DFT results

ordered ZnSn₀.₅Si₀.₅O₃ in R3, No. 146 / DFT-PBEsol / calculated smallest valence-to-conduction band gap at the same k-point: 2.092 eV
Be2Si2SbAs3 in C2 / DFT-HSE06 / calculated smallest valence-to-conduction band gap at the same k-point: 1.405 eV / median energy of optical excitations: 5.112 eV
Ca₃VN₃ in Cmcm, No. 63 / GW (G0W0 from HSE06) / calculated smallest valence-to-conduction band gap at the same k-point: 1.930 eV
C₁₆H₁₁ClO in P1, No. 1, +1.5% uniaxial strain along [010] / rVV10 / calculated smallest valence-to-conduction band gap at the same k-point: 2.142 eV